Computed values

ScAgSe2 (P-3m1), Hf substituting for Sc, 1 in 9
functional: DFT (r2SCAN)
lattice parameter a: 3.887 Å
unit cell dimension c: 6.650 Å
mean distance between the dopant and its 6 nearest neighbours: 2.699 Å
relative change in volume per atom: -0.272 %

4H-CdBr$_2$, two-dimensional (2D) nanosheet, 2 layers
functional: mTASK
calculated band gap: 5.28 eV
experiment: bulk CdBr2 (R-3m): band gap = 4.5 eV

ordered ZnS$_{0.25}$Se$_{0.75}$ (No. 215)
functional: DFT (r2SCAN)
lattice parameter a: 5.596 Å

BaCaZnP$_2$ (100) surface (No. 36), 4.2 Å film
functional: optB88-vdW
IP: 2.67 eV

Ti5C4O (R-3m), neutral C vacancy (site 1 of 2), 40-atom cell
functional: DFT (PBEsol)
DOS within ~0.4 eV of E$_F$: 0.340 states/eV per atom

ordered Nb$_{0.5}$Ta$_{1.5}$C (No. 12)
functional: TPSS
DOS within ~0.4 eV of E$_F$: 0.312 states/eV per atom

D022 TaPd3 (I4/mmm), Ti substituting for Ta, 1 in 9
functional: DFT (PBEsol)
DOS within ~0.4 eV of E$_F$: 0.400 states/eV per atom

Sc$_2$Ag$_2$HfZrS$_8$ (No. 12)
functional: DFT (PBEsol)
enthalpy of formation: -1.43 eV/atom

NiAuSnSb (P3m1), (11-20) surface, 6.2 Å film
functional: hybrid DFT (HSE06)
calculated band gap: 0.00 eV

Bi$_3$Sb$_3$S$_4$Te$_5$ (No. 1), Mg substituting for Bi (next to 3 S and 3 Te), 1 in 6
functional: rVV10
substitutional energy: -1.23 eV

Pd7Cu (Fm-3m)
functional: DFT (PBEsol)
lattice parameter a: 7.690 Å

Sc$_3$RuAl$_2$ (No. 123)
functional: DFT (LDA)
DOS within ~0.4 eV of E$_F$: 0.420 states/eV per atom

Sc$_4$RuAg (No. 123), neutral Sc-site vacancy (next to 4 Ag and 9 Sc), 24-atom cell, from the pure elements
functional: optPBE-vdW
remark: doubtful: it includes the strain energy of another functional's geometry
ΔE$_f$: 1.25 eV

ordered Si$_{0.5}$Ge$_{0.5}$ (No. 91)
functional: optB86b-vdW
calculated band gap: 0.40 eV
experiment: Si0.5Ge0.5 (alloy, amorphous): optical gap = 1.45 eV (film, hydrogenated a-Si,Ge:H, about 50 at.% Ge, glow discharge, Tauc plot)

CdZnGe$_2$As$_4$ (No. 82)
functional: PET-OMat-S (machine-learned potential)
enthalpy of formation: -0.11 eV/atom

Y$_4$SbAsSe$_2$ (No. 10), neutral As-on-Se antisite defect (site 1 of 2), 32-atom cell
functional: hybrid DFT (HSE06)
DOS within ~0.4 eV of E$_F$: 0.274 states/eV per atom

TaNbW2 (F-43m), Pb substituting for Nb, 1 in 8
functional: DFT (r2SCAN)
remark: doubtful
substitutional energy: 2.55 eV

Tl$_3$ClBr$_2$ (001) surface (No. 71), 13.7 Å film
functional: hybrid DFT (HSE06)
avg. NN distance r$_{NN}$: 3.149 Å
geometric slab thickness excluding atomic radii: 11.65 Å
minimum nearest-neighbour distance: 3.052 Å

Cs$_2$CaF$_4$ (001) surface (No. 139), 14.7 Å film
functional: HSEsol
calculated minimum vertical band gap: 6.930 eV

ZrTi$_2$Sn$_2$Se$_{10}$ (No. 12)
functional: r2SCAN+D3(BJ)
atomic volume: 24.6 Å^3/atom

Hf$_2$Ta$_2$NbC$_5$ (No. 139), neutral Nb-site vacancy, 50-atom cell, from the pure elements
functional: MS-PBEl
remark: doubtful: it includes the strain energy of another functional's geometry
ΔE$_f$: 5.48 eV

TlGeF$_2$Br (No. 2), neutral Tl-site vacancy, 30-atom cell
functional: r2SCAN+rVV10
average outward displacement of the defect's nearest neighbors: -0.054 Å
maximum host-atom displacement: 0.592 Å

Rb$_2$OsCl$_4$Br$_2$ (101) surface (No. 139), 11.6 Å film
functional: DFT (r2SCAN)
largest on-site spin moment: 1.573 μB

Ca$_3$Y$_3$As$_2$PS$_3$ (No. 8)
functional: r2SCAN+rVV10
atomic volume: 23.7 Å^3/atom